Computed values

formula	symmetry	case	method	minimum optical phonon frequency ω_min at the Γ point (imaginary modes negative) [1/cm]
LuNi₂Si₂	I4/mmm	-3% biaxial strain parallel to (001)	PET-MAD-S 1.6 (machine-learned potential)	138.9
GaBP2	P-4m2	-	DFT-r2SCAN	183.8
Fe₃Co₃AsP₂	Pm	-	MACE-MPA-0 (machine-learned potential)	111.7
BTO	Amm2	-1.2% biaxial strain parallel to (100)	revPBE	-134.9
Mg₄OsN₄	P4̄3m	-	PET-OMat-S (machine-learned potential)	120.9
sulfur	P3₂21	-	DFT-r2SCAN	93.48
Mg₄SSeTe₂	R3m	-	PET-OMAD-S (machine-learned potential)	29.55
Cs₂Pb₂Cl₃I₃	Pmmm	-	PET-OMAD-S+D3(BJ) (machine-learned potential)	-40.59